hcp Co (space group P63/mmc), (0001) surface, 13.9 Å film | DFT (LDA) | surface formation energy 2.8 J/m² [measured: Co (β (HCP), P63/mmc): mean surface energy 2.1 J/m²]
NbRh (space group P21/m, No. 11), (010) facet, 13.6 Å thick layer | DFT (LDA) (remark: doubtful: it includes the strain energy of another functional's geometry) | surface formation energy 2.6 J/m²
ZrRuAl (space group P-62m, No. 189), (10-10) facet, 8.4 Å thick layer | PET-OMat-S (machine-learned potential) | surface formation energy 1.6 J/m²
Mg2Pd3Zn4 (space group C2/m, No. 12), (001) facet, 15.0 Å thick layer | MACE-MPA-0 (machine-learned potential) | surface formation energy 1.2 J/m²
Cs2In2As2O (space group C2/m), (110) surface, 12.1 Å film | DFT-PBEsol | surface formation energy 0.4 J/m²
Ca5ZnIn4 (space group P4/mmm, No. 123), (110) facet, 10.7 Å thick layer | DFT-r2SCAN (remark: doubtful: the cells may differ in a second way, such as a distortion that only some of them made, so their differences needn't come from the stated change) | surface formation energy 0.7 J/m²
Ga3AlP3Sb (space group R3m, No. 160), (11-20) facet, 7.9 Å thick layer | PBEsol+D3(BJ) (remark: doubtful: it includes the strain energy of another functional's geometry) | surface formation energy 1.0 J/m²
Ti2FeCoSb2 (space group I-42d, No. 122), (110) facet, 4.1 Å thick layer | WC (remark: doubtful: it includes the strain energy of another functional's geometry) | surface formation energy 1.8 J/m²
WMn2Ga (space group P4/mmm, No. 123), (110) facet, 6.3 Å thick layer | DFT-PBEsol | surface formation energy 2.4 J/m²
cesium hexachloroplumbate(IV) (Cs2PbCl6) (space group P-3m1, No. 164), (10-10) facet, 6.3 Å thick layer | DFT (LDA) (remark: doubtful: it includes the strain energy of another functional's geometry) | surface formation energy 0.2 J/m²
Ba2Zn2Al (space group C2/m, No. 12), (010) facet, 9.9 Å thick layer | MACE-MPA-0 (machine-learned potential) | surface formation energy 0.4 J/m²
SrGa5 (space group P6/mmm, No. 191), (11-20) facet, 11.4 Å thick layer | r²SCAN+SOC (remark: doubtful: it includes the strain energy of another functional's geometry) | surface formation energy 0.7 J/m²
RaPo (space group Fm-3m, No. 225), (001) facet, 14.6 Å thick layer | DFT-PBEsol | surface formation energy 0.3 J/m²
α-YSF (space group P4/nmm), (100) surface, 20.5 Å film | DFT-r2SCAN | surface formation energy 0.9 J/m²
Sc4Zn3Si (space group R-3m, No. 166), (10-10) facet, 5.4 Å thick layer | DFT-r2SCAN | surface formation energy 1.5 J/m²
FePd3 (space group R-3m, No. 166), (11-20) facet, 6.8 Å thick layer | r²SCAN+rVV10 | surface formation energy 2.1 J/m²
PdNiSn (space group P-62m, No. 189), (10-10) facet, 18.4 Å thick layer | SG4 (remark: doubtful: it includes the strain energy of another functional's geometry) | surface formation energy 1.7 J/m²
MnCo4Pd (space group P2/m, No. 10), (110) facet, 8.9 Å thick layer | DFT-HSE06 (remark: doubtful: it includes the strain energy of another functional's geometry) | surface formation energy 1.5 J/m²
Ti4MoCo3 (space group P4/mmm), (110) surface, 10.7 Å film | r²SCAN+rVV10 | surface formation energy 2.4 J/m²
MnFe3Co2 (space group Cmmm), (010) surface, 6.0 Å film | PBEsol+SOC | surface formation energy 2.7 J/m²
LaAu2GaSn (space group P4/nmm, No. 129), (100) facet, 6.8 Å thick layer | MS1 (remark: doubtful: it includes the strain energy of another functional's geometry) | surface formation energy 1.0 J/m²
Pt3Cu (space group R-3m), (11-20) surface, 8.2 Å film | optPBE-vdW (remark: doubtful: it includes the strain energy of another functional's geometry) | surface formation energy 2.1 J/m²
Ti6CrGa5 (space group Immm, No. 71), (001) facet, 6.0 Å thick layer | DFT-r2SCAN (remark: doubtful) | surface formation energy 1.4 J/m²
AgAl (space group P21/m, No. 11), (001) facet, 19.9 Å thick layer | HSEsol (remark: doubtful: it includes the strain energy of another functional's geometry) | surface formation energy 1.1 J/m²
MgTi3O6 (space group R-3, No. 148), (11-20) facet, 7.7 Å thick layer | DFT-HSE06 | surface formation energy 1.2 J/m²
Ca2In3 (space group Fdd2, No. 43), (100) facet, 8.1 Å thick layer | MS-PBEl (remark: doubtful: it includes the strain energy of another functional's geometry) | surface formation energy 0.7 J/m²
InGa3PSb3 (space group P1, No. 1), (010) facet, 10.7 Å thick layer | DFT-PBEsol | surface formation energy 0.5 J/m²
MoRu6Al5 (space group Immm), (001) surface, 6.3 Å film | DFT-HSE06 (remark: doubtful: it includes the strain energy of another functional's geometry) | surface formation energy 2.5 J/m²
CaIr2Zn4 (space group I4/mmm, No. 139), (101) facet, 8.2 Å thick layer | PET-OMAD-S (machine-learned potential) | surface formation energy 1.5 J/m²
HfTiN2 (space group P63/mmc, No. 194), (11-20) facet, 6.1 Å thick layer | mBEEF (remark: doubtful: it includes the strain energy of another functional's geometry) | surface formation energy 2.5 J/m²
Cu2In2Sb (space group C2/m), (100) surface, 12.9 Å film | DFT-r2SCAN (remark: doubtful: it includes the strain energy of another functional's geometry) | surface formation energy 0.5 J/m²
barium magnesium fluoride (BaMgF4) (space group Cmc21, No. 36), (010) facet, 14.6 Å thick layer | PET-MAD-S 1.6 (machine-learned potential) | surface formation energy 0.4 J/m²